compound, space group, case, method, average lateral strain [%]
Al₂Co₃V, "P4/mmm, #123", "ε_[001] = -2.4%, uniaxial", GGA-PBEsol, 1.001
TiSi3C4, P3m1, +1.6% uniaxial strain along [1-100], r2SCAN meta-GGA, -0.272
wurtzite ZnS, "P6₃mc, #186", "ε_[112̄0] = +1.2%, uniaxial", r2SCAN meta-GGA, -0.360
GaTlLi₂Te₄, "I4̄, #82", "ε_[001] = -1%, uniaxial", r2SCAN meta-GGA, 0.425
PbSnIn₂, "I4̄m2, #119", "ε_[010] = -2%, uniaxial", r2SCAN meta-GGA, 0.818
In₂AuTi, "P4/mmm, #123", "ε_[001] = -2.4%, uniaxial", r2SCAN meta-GGA, 0.889
AlGa₂NP₂, "I4̄m2, #119", "ε_[001] = +1.5%, uniaxial", r2SCAN meta-GGA, -0.467
Pd₅Ru, "P6̄2m, #189", "ε_[112̄0] = -1.5%, uniaxial", r2SCAN meta-GGA, 0.544
BaB₂GeO₆, "R3̄, #148", "ε_[0001] = +1.5%, uniaxial", r2SCAN meta-GGA, -0.351
2H-WSe2, P63/mmc, +1% uniaxial strain along [11-20], r2SCAN+D3(BJ), -0.190
Ga₂In₄As₃Sb₃, "P3m1, #156", "ε_[11̄00] = +1%, uniaxial", r2SCAN meta-GGA, -0.250
ilmenite-type ZnTiO3, R-3, +1.5% uniaxial strain along [0001], r2SCAN meta-GGA, -0.320
1T-TaS₂, -, "ε_[112̄0] = +1.2%, uniaxial", r2SCAN+D3(BJ), -0.248
Mg₃BN₃, "P4/mmm, #123", "ε_[001] = +2%, uniaxial", r2SCAN meta-GGA, -0.323
AgTi₂, "I4/mmm, #139", "ε_[001] = -1.5%, uniaxial", r2SCAN meta-GGA, 0.652
AlGa₂ZnBa, "I4̄m2, #119", "ε_[001] = -1%, uniaxial", r2SCAN meta-GGA, 0.301
3R-MoS₂, "R3m, #160", "ε_[11̄00] = +1%, uniaxial", HSE06+D3, -0.214
Ru₃TaGe₂, "P4/mmm, #123", "ε_[001] = +1.6%, uniaxial", GGA-PBEsol, -0.554
Al₄Ni₂TaTi, "Pmm2, #25", "ε_[001] = -3%, uniaxial", r2SCAN meta-GGA, 1.059
AlAgRu₄Mo₂, "R3̄m, #166", "ε_[0001] = -1.2%, uniaxial", r2SCAN meta-GGA, 0.352
tetragonal WCaO₄, -, "ε_[001] = -1.5%, uniaxial", HSE06 hybrid DFT, 0.360
VTlK₂Se₄, "I4̄2m, #121", "ε_[001] = +1%, uniaxial", HSE06 hybrid DFT, -0.143
wurtzite CdS, -, "ε_[112̄0] = -2%, uniaxial", r2SCAN meta-GGA, 0.718
Al₂AsSb, "R3m, #160", "ε_[0001] = +1%, uniaxial", r2SCAN meta-GGA, -0.202